Simulation summary

initially clean MgO(100) with 5.7 adsorbed HF molecules per nm², A = 1.41 nm² per surface cell
functional: r2SCAN+rVV10
remark: a rebuilt layer, which a real surface needn't reach; from a provisional projection
mean ICOHP per H–O bond, added H with 1 O neighbours: -9.50 eV
avg. H-O bond order from ICOBI, added H on 1 O: 0.80

amorphous In-Ga-Zn oxide (In:Ga:Zn = 1:1:2), Zn atom (neighbours O at 1.95, 1.98 and 2.07 Å; H at 1.58 Å; nearest metal Zn at 2.81 Å; 1.58 Å from the defect) at an O vacancy holding one H (charge -1; as H on metal; the missing O was bonded to 1 In and 2 Zn; nearest metals Zn at 1.6 Å, Zn at 1.9 Å, In at 2.0 Å, Zn at 3.0 Å and Zn at 3.1 Å)
functional: HSE06 ΔSCF on r2SCAN geometries
remark: not checked against measurements; a learned potential made the glass; it may ionize in a larger cell; metals trap two of the electrons, and in HSE06 such forms are almost never as stable as charge +1; without the cell's charged background, about 0.2 eV higher per unit of positive charge
Zn 2p core-level binding energy shift relative to the Zn average in the defect-free film: -0.06 eV

NiAl [Pm-3m], free-standing 0.85 nm diameter [111] nanowire, 24 atoms per repeat, as Al12Ni12
functional: RPBE on rescaled r2SCAN geometries
remark: this method missed its lab check on elements' work functions
workfunction ϕ: 4.45 eV

hafnon (HfSiO$_{4}$), substitutional N on the O site complexed with a H interstitial defect ($\mathrm{N_{O}}$–$\mathrm{H_{i}}$), charge +1, spin 1/2, about C1 symmetry, nucleus: Hf with 7 O at 2.04 to 2.30 Å, 1 N at 2.23 Å and 1 H at 2.55 Å, 2.23 Å from the atom with the most spin
functional: HSE06 hybrid DFT
remark: this charge is never the stable one; the isotropic part lacks core polarization
hafnium-177 hyperfine interaction tensor eigenvalue closest to zero: -14.7 MHz
¹⁷⁷Hf HFC principal value A$_{ii}$ (second largest in magnitude): -14.9 MHz
¹⁷⁷Hf HFC principal value A$_{ii}$ (greatest in magnitude): -15.7 MHz

Mg on In's site in free-standing monolayer InSe
functional: rev-vdW-DF2
remark: such values missed their lab check
E(1+/0) - E$_{VBM}$: 0.22 eV
E$_{CBM}$ - E(1+/0): 1.24 eV
charge-state transition energy E(+1/0) on the absolute vacuum scale: -5.93 eV
E(0/1-) - E$_{VBM}$: 0.74 eV
E$_{CBM}$ - E(0/1-): 0.73 eV
charge-state transition energy E(0/-1) on the absolute vacuum scale: -5.42 eV

Ru in place of one Si atom 0.6 Å below the Co/Si-terminated CoSi(100) surface
functional: r2SCAN+rVV10 on rescaled rev-vdW-DF2 geometries
remark: the same calculation in rev-vdW-DF2 missed its lab check on pure metals; the slab may have a lower magnetic state
E$_{seg}$ (vs. equivalent site 4.4 Å deep, negative when this site is preferred): -0.78 eV

gaseous TeEt2⁺, doublet, cation of: diethyltellurium
functional: ωB97X-D3(BJ)
zero-point vibrational energy (ZPVE): 3.591 eV

substitutional Sb at the Ir site 0.3 Å below the Al/Ir-terminated IrAl(110) surface, Sb moves off-site on relaxation
functional: rev-vdW-DF2
height of Sb relative to the top atomic plane of the clean surface: 1.61 angstrom
off-center displacement of Sb: 2.09 angstrom
shortest Sb–Ir distance: 2.68 angstrom
shortest Sb–Al distance: 2.82 angstrom
net charge on antimony (Bader partitioning): -0.31 e
maximum host-atom displacement Δr$_{max}$: 0.14 angstrom